LAK on r2SCAN geometries gives an O atom (bonded to 2 Ga and 2 Zn; to 2 Ga and 1 Zn without the defect; 3.24 Å from the defect) at an O vacancy (charge +2; the missing O was bonded to 1 Ga and 2 Zn; nearest metals Zn at 2.3 Å, Zn at 3.0 Å, Ga at 3.4 Å, Zn at 3.5 Å and Ga at 3.6 Å) in InGaZnO₄ with an amorphous structure (remark: such values missed their lab check; a learned potential made the glass; includes a lasting rearrangement of the glass) a ¹⁷O C_Q of 2.21 MHz.

HSE06 on r2SCAN geometries gives an O atom (bonded to 2 In and 1 Zn; 3.65 Å from the defect) at interstitial H (charge -1; as a hydroxyl; nearest metals Zn at 2.5 Å, In at 2.7 Å, In at 2.8 Å, Ga at 2.9 Å and Zn at 2.9 Å) in amorphous 2:2:1 indium-gallium-zinc oxide (remark: such values missed their lab check; a learned potential made the glass; it may ionize in a larger cell; metals trap two of the electrons, and in HSE06 such forms are almost never as stable as charge +1; includes a lasting rearrangement of the glass) a ¹⁷O C_Q of 4.90 MHz.